Calculated properties

[rev-vdW-DF2] CH₃O adsorbed on (321)-oriented Mo precovered with ethylbenzene at 1.2 × 10¹⁴ molecules/cm², 1.67 nm² cell, PhEt: ethylbenzene: net Bader charge of the adsorbate = -0.62 e, ΔΦ (after minus before adsorption) = -0.11 eV, harmonic ν_max of the adsorbate = 2976 cm^-1